formula, symmetry, system, experiment, theory, theoretical electronic band gap [eV]
NiRhHg4, "I4/mmm, #139", -, -, PBEsol+DMFT, 0.0
CuBaSi2, "R-3m, #166", -, -, hybrid DFT (HSE06), 0.0
ZnSrBaAs2, "Cmc21, #36", -, -, B1WC, 1.1
chalcopyrite CuGaS2, I-42d, -1% uniaxial strain along [110], "unstrained CuGaS2 (chalcopyrite, I-42d): band gap 2.38 eV (298 K)", hybrid DFT (HSE06), 2.2
ZrSiN2O, Cc, -, -, MVS, 4.0
Sc2SrBaSe6, "Cm, #8", -, -, HSE12+SOC, 2.8
AlGaAu3Sb5, "R3m, #160", -, -, HSEsol+SOC, 0.0
Sr6S5Te, "C2/m, #12", using the Ba6S5Te cell parameters, -, evGW@r2SCAN, 4.3
ZrS3, "P21/m, #11", -3.6% biaxial strain parallel to (001), "unstrained ZrS3 (ZrSe3 type, P21/m): optical gap 2.2 eV (optical absorption)", B1WC, 1.5
Mn2SrBa2O8, "R-3m, #166", -1.5% biaxial strain parallel to (0001), -, hybrid DFT (HSE06), 3.4
Al2MgBa2As4, "C2/m, #12", -, -, DFT-PBEsol, 0.2
BaMgAg2V2O8, P-3, "+2.25% uniaxial strain along [1-100], other dimensions held", -, mBJ, 3.2
HfS2, "Pa-3, #205", -, HfS2 (P-3m1): band gap 1.96 eV (n-type), DFT (LDA), 0.2
InZn2CuSr, "Imm2, #44", -, -, HSEsol, 0.0
AlAs, -, -, "band gap 2.2 eV (zinc blende, 300 K)", DSH, 2.2
Mo2AlInO8, "P-3m1, #164", -, -, hybrid DFT (HSE06), 4.1